First-principles data

RhCl(PF3) adsorbed on Si-terminated MnP-type RhSi(011) (axes b < a < c) | RPBE//rev-vdW-DF2 (remark: the same calculation in rev-vdW-DF2 missed its lab check) | formation energy (against Rh(s), HCl(g), HF(g), PH3(g) and H2(g)) -2.55 eV
tetraboron carbide [Cm, No. 8], interstitial As | HSE06 hybrid DFT (remark: a lower state may be missing; a further charge may be stable; this method missed its lab check) | lowest stable charge -3 e
gallium mononitride, defect pair of interstitial H and an As substitutional on N, charge state +1 | r2SCAN meta-GGA | Bader charge of Ga (one atom 1.8 Å from the defect's centre) 1.33 e | Bader charge of N (one atom 2.2 Å from the defect's centre) -1.52 e | Bader charge of Ga (one atom 2.2 Å from the defect's centre) 1.44 e | Bader charge of N (mean over 2 atoms 2.9 Å from the defect's centre) -1.60 e | Bader charge of Ga (mean over 2 atoms 2.9 Å from the defect's centre) 1.62 e | Bader charge of N (mean over 2 atoms 3.0 Å from the defect's centre) -1.59 e
amorphous mixed oxide of indium, gallium and zinc in the atomic proportions 3:1:2, O atom (bonded to 3 In and 1 Ga; 3.08 Å from the defect) at an O vacancy holding one H (charge -1; as H on metal; the missing O was bonded to 2 In, 1 Ga and 1 Zn; nearest metals Ga at 1.9 Å, Zn at 1.9 Å, In at 2.1 Å, In at 2.3 Å and In at 3.7 Å) | r2SCAN meta-GGA (remark: such values missed their lab check; a learned potential made the glass; metals trap two of the electrons, and in HSE06 such forms are almost never as stable as charge +1; the sign means little, as η is near 1) | quadrupole coupling C_Q of ¹⁷O 3.18 MHz | field-gradient asymmetry η 0.97
amorphous mixed oxide of indium, gallium and zinc in the atomic proportions 10:1:1, O atom (neighbours In at 2.06 Å (which has 5 O), In at 2.08 Å (4 O), In at 2.11 Å (5 O); 2.64 Å from the defect) at interstitial H (charge -1; as H on metal; nearest metals In at 1.9 Å, In at 2.2 Å, In at 2.6 Å, In at 3.2 Å and In at 3.3 Å) | r2SCAN meta-GGA (remark: not checked against measurements; a learned potential made the glass; usually not the lowest form at this charge; without the cell's charged background, about 0.2 eV higher per unit of positive charge; with the core hole its sign may differ) | initial-state O 1s binding-energy shift (relative to its element's mean in the defect-free film) -0.32 eV | initial-state O 1s binding-energy shift (relative to the same atom without the defect) -0.33 eV
missing oxygen atom near the interface of o-Hf$_{0.5}$Zr$_{0.5}$O$_{2}$(100) on a-SiO$_{2}$, interface 1 + 1.8 Å into o-Hf$_{0.5}$Zr$_{0.5}$O$_{2}$, 2 hafnium + 1 zirconium neighbours | HISS (remark: one site in one model; the defect moves or rebonds away from this site; the same calculation in HSE06 missed its lab check) | transition level above valence band of orthorhombic Hf0.5Zr0.5O2 (+2/0) 5.69 eV
Si(NiPr$_{2}$) + H⁺ dissociation channel of isolated SiH(NiPr$_{2}$)⁺ | ωB97M-V//ωB97X-D3(BJ) (remark: not checked against measurements) | dissociation energy at 0 K 8.98 eV
Si$_{28}$B$_{24}$N$_{54}$C$_{8}$H$_{10}$ model of amorphous SiBCN with 8 at.% hydrogen, reaction Si-C + H2 → Si-H + H-C of one molecule with one Si-C bond, minimum encountered when sampling such bonds | r2SCAN+rVV10 (remark: barely checked against measurements; the glass is a bond-switching model; this glass's gap and easiest reactions may be those of defects; probably about 0.2 eV too low, to judge by coupled cluster on molecules; the attacked bond doesn't fully break) | transition-state energy (relative to the free gas and the empty glass) 0.81 eV
alpha-quartz silicon(IV) oxide [P3$_{2}$21, No. 154], interstitial N, charge 0, spin 1/2, about C1 symmetry, nucleus: Si with 4 O at 1.61 Å, 4.23 Å from the atom with the most spin | PBEsol on HSE06 geometries (remark: the isotropic part lacks core polarization) | isotropic ²⁹Si hyperfine coupling a -0.87 MHz | axial ²⁹Si hyperfine coupling b (A∥ = a + 2b) -0.18 MHz
Si(001)-(2×1), bare except at the reaction site, reaction Br* + H* → HBr(g) (recombinative desorption) at the two atoms of one dimer (Si-Br and Ge-H), in-plane supercell area 2.36 nm² | HSE06-D3(BJ)//r2SCAN+rVV10 (remark: not checked against measurements) | reaction energy (to the separated products) 2.54 eV
amorphous mixed oxide of indium, gallium and zinc in the atomic proportions 2:1:1, 18 Zn atoms, sample 5, generated by quenching, no defect introduced | HSE06 on r2SCAN geometries (remark: such values missed their lab check; a learned potential made the glass) | mean size of the quadrupole coupling C_Q of ⁶⁷Zn (over all) 20.7 MHz | mean size of the quadrupole coupling C_Q of ⁶⁷Zn (over the 16 bonded to 4 O) 20.0 MHz
aqueous-phase reaction of HF$_{2}$⁻ with GeF$_{3}$-GeH$_{3}$ (Ge cluster model) that breaks the Ge-Ge bond, 3 additional explicit water molecules, 1 M etchant, associative mechanism | ωB97M-V/SMD//B3LYP-D4 (remark: this method missed its lab check; the change with temperature is unreliable; B3LYP-D4 and ωB97M-V disagree, so the saddle may be misplaced; ωB97M-V's barriers for Ge and SiGe are far above those from measured etch rates) | Gibbs energy barrier at 80 °C (largest rise from the reactants or any minimum reached first) 139.9 kJ/mol | log10 of the Eyring rate per bond in s⁻¹ (80 °C, 1 mol/L of etchant) -7.8
Si(GeH$_{3}$)F$_{2}$-GeH$_{3}$ in water, dash indicates the target bond, before onset of attack | ωB97M-V/SMD//B3LYP-D4 | Si-Ge Wiberg bond order (bond to the leaving group) 0.94 | intrinsic atomic orbital charge on the central Si 1.23 e | intrinsic atomic orbital charge on the leaving Ge 0.19 e | HOMO energy -9.366 eV | LUMO energy (may be a diffuse state) 1.004 eV
TiN(111), with a full layer of F in the places of the next N | PBEsol on r2SCAN+rVV10 geometries (remark: an idealized termination) | work function 4.43 eV
monoclinic ZrO2 [P21/c], H on O's site, threefold O site, charge +1, no free-carrier scattering, averaged over directions | r2SCAN + T-matrix and Boltzmann transport (remark: this method missed its lab check on dopants that give free carriers; the defect's scattering is probably a little low; the host's anharmonic force constants fit less well than usual) | lattice thermal conductivity at 300 K (1e17 defects/cm³) 10.8 W/(m K) | lattice thermal conductivity at 300 K (1e18 defects/cm³) 10.8 W/(m K) | lattice thermal conductivity at 300 K (1e19 defects/cm³) 10.7 W/(m K) | lattice thermal conductivity at 300 K (1e20 defects/cm³) 10.1 W/(m K) | lattice thermal conductivity at 300 K (1e21 defects/cm³) 7.44 W/(m K)
CdI2-type cobalt(IV) oxide | rev-vdW-DF2 (remark: not checked against measurements; has imaginary modes; open d shells are described poorly without a U) | harmonic free energy of formation at 200 °C (from solid Co and O2 gas at 1 bar) -0.681 eV/atom | harmonic free energy of formation at 300 °C (from solid Co and O2 gas at 1 bar) -0.618 eV/atom | harmonic free energy of formation at 400 °C (from solid Co and O2 gas at 1 bar) -0.557 eV/atom
amorphous HfO$_{2}$ film surface with an areal OH density of 6.7/nm², reaction O-H* + Hf(NMe2)4 → O-Hf(NMe2)3* + HNMe2 (Hf(NMe2)4 = tetrakis(dimethylamido)hafnium) at a full inhibitor layer of (diethylamino)trimethylsilane (bound by SiMe3(NEt2) + H* → SiC3H9* + C4H11N; 2.5 per nm²), in-plane cell area 1.19 nm² | optB88-vdW//r2SCAN+rVV10 (remark: not checked against measurements; one patch of a glass that a learned potential made; the top may be a constrained point on the way into the layer) | transition-state energy (relative to the separated reactants) 0.41 eV | activation barrier (from the adsorbed state) 1.56 eV | shift of the transition-state energy by the inhibitor (inhibited less uninhibited surface, each at its best site) 2.42 eV
electron-impact dissociative attachment of SnBr$_{2}$I gas forming SnBrI and Br⁻ | r2SCAN-D4//ωB97X-D3(BJ) (remark: not checked against measurements) | thermochemical threshold energy at 0 K -1.61 eV
SiH$_{2}$F$_{2}$* dissociation to SiHF$_{2}$* + H* at the (111) surface of rhodium | harmonic transition-state theory on r2SCAN+rVV10//rev-vdW-DF2 (remark: the same calculation in rev-vdW-DF2 missed its lab check on barriers; it probably has a faster way to split; no saddle was found on the path; the slab's lower magnetic state isn't used; a reactant or product has no intact minimum) | log10 of the backward rate constant in s⁻¹ (300 °C, per site at unit coverages) -0.9
ZrRhGa [P$\bar{6}$2m, No. 189], at the r2SCAN equilibrium geometry | GGA-PBEsol | product ρλ of resistivity and mean free path (constant mean free path, along a) 26.5 ×10⁻¹⁶ Ω m² | product ρλ of resistivity and mean free path (constant mean free path, along c) 11.1 ×10⁻¹⁶ Ω m² | product ρλ of resistivity and mean free path (constant mean free path, from the conductivity's mean over directions) 18.1 ×10⁻¹⁶ Ω m²
NbC [Fm-3m], interstitial H, most stable site, H next to 1 C | r2SCAN meta-GGA | vibrational energy ħω of H in the fixed host (lowest of three modes) 134 meV | vibrational energy ħω of H in the fixed host (middle of three modes) 134 meV | vibrational energy ħω of H in the fixed host (highest of three modes) 306 meV
intermediate in the aqueous oxidation of the Si-Ge bond of SiH2(OH)-GeH3 (a cluster model of SiGe) by HO2⁻, 3 further explicit waters, etchant at 1 mol/L, multistep oxidation; at this point: adduct | B3LYP-D4/C-PCM | Si-Ge distance (bond to the leaving group) 2.417 Å
fcc palladium monohydride, at the r2SCAN equilibrium geometry | r2SCAN + SOC (remark: the lattice has imaginary phonons at 295 K in one or more functionals) | ballistic conductance per area (across the (001) plane) 0.839 ×10¹⁵ S/m² | ballistic conductance per area (across the (110) plane) 0.844 ×10¹⁵ S/m² | ballistic conductance per area (across the (111) plane) 0.824 ×10¹⁵ S/m²
bromellite (beryllium monoxide), vacancy-assisted diffusion of substitutional C on O sites, path: the lowest for long-range travel within one plane, charge 0 | r2SCAN meta-GGA (remark: a rival form or path lies close; not checked against measurements) | migration barrier at a hydrostatic volume change of -1.5% 3.150 eV | migration barrier at a hydrostatic volume change of +1.5% 2.978 eV | migration barrier at -2% biaxial strain in the (001) plane 3.263 eV | migration barrier at +2% biaxial strain in the (001) plane 2.816 eV | migration barrier at -1% strain under uniaxial stress along [100] in the most favourable orientation 3.072 eV | migration barrier at +1% strain under uniaxial stress along [100] in the most favourable orientation 2.996 eV
CH$_{3}$C(CH$_{2}$)(CH$_{3}$)N adsorbate on W(110) | RPBE//rev-vdW-DF2 (remark: the same calculation in rev-vdW-DF2 missed its lab check) | formation energy (against CH4(g), NH3(g) and H2(g)) 2.91 eV
hydroxylated β-Ga2O3(010), with 5.8 terminal OH and 5.8 bridging OH per nm², reaction O-H* + Sn(tBu)(NMe2)3 → O-Sn(tBu)(NMe2)2* + HNMe2 (first ligand exchange), 1.37 nm² cell | HSE06-D3(BJ)//r2SCAN+rVV10 (remark: not checked against measurements) | adsorption energy before reaction (negative if bound) -1.40 eV | reaction energy (from the separated reactants to the separated products, at the best site found) -1.47 eV
Cl-loss channel forming OsOCl$_{2}$⁻ in DEA to gaseous OsOCl$_{3}$ | CCSD(T)//ωB97X-D3(BJ) (remark: not checked against measurements; some of this molecule's thresholds have a large triples correction) | thermochemical threshold energy at 0 K 0.05 eV
InGaZnO$_{4}$ (amorphous, low density, 5.24 g/cm³), In atom (with a share of the trapped electrons; neighbours O at 2.12, 2.14 and 2.34 Å; nearest metal Zn at 2.82 Å; 1.46 Å from the defect) at an O vacancy (charge 0; the missing O was bonded to 2 In and 2 Zn; nearest metals In at 1.5 Å, Zn at 2.3 Å, In at 2.3 Å, Zn at 3.3 Å and Ga at 3.4 Å) | HSE06 on r2SCAN geometries (remark: such values missed their lab check, which had only other elements; a learned potential made the glass) | quadrupole coupling C_Q of ¹¹⁵In 419 MHz | field-gradient asymmetry η 0.68
ligand-exchange pathway from HfI4 + AlCl3 to HfClI3 + AlCl2I in the gas phase | ωB97X-D3(BJ) | reaction entropy at 298 K and 1 bar 26.6 J/(mol K) | zero-point contribution to the reaction enthalpy 0.0 kJ/mol
bare Cu(111), reaction HfCp(NMe2)3 → Hf(C5H5)(NMe2)2* + NMe2* (HfCp(NMe2)3 = (cyclopentadienyl)tris(dimethylamido)hafnium) at a full inhibitor layer of trichloro(propyl)silane (bound by Si(nPr)Cl3 → SiC3H7Cl2* + Cl*; 2.0 per nm²), 1.48 nm² cell | r2SCAN+rVV10 (remark: not checked against measurements; an unconfirmed saddle; the inhibitors move aside, over an unknown barrier) | transition-state energy (relative to the separated reactants) 0.84 eV | activation barrier (from the adsorbed state) 1.69 eV | shift of the transition-state energy by the inhibitor (inhibited less uninhibited surface, each at its best site) 1.62 eV
amorphous Si2N2O, reaction Si-N + HF → Si-F + H-N of one molecule with one Si-N bond, at one 1.73 Å bond picked for a low transition state, with the attacked Si bonded to 3 O and 1 N, and the leaving N to 3 Si at angles of 116° and 123° to the bond, at the transition state | r2SCAN+rVV10 (remark: a learned potential made the glass; other bonds change too; the highest of 2 saddles; the attacked bond doesn't fully break) | Bader charge of the attacked Si 3.22 e | Bader charge of the leaving N -2.21 e | Bader charge of the molecule's F -0.80 e | Bader charge of the transferred H 0.62 e
Hf-doped wurtzite Al$_{0.67}$Sc$_{0.33}$N with Hf on 6.25% of cation sites and charge-compensating vacancies on 2.08% of cation sites, cell and ions relaxed to zero stress, single Al$_{28}$Sc$_{16}$Hf$_{3}$N$_{48}$ SQS cell | r2SCAN+rVV10 | static permittivity perpendicular to c (at fixed strain) 9.77 | static permittivity along c (at fixed strain) 14.26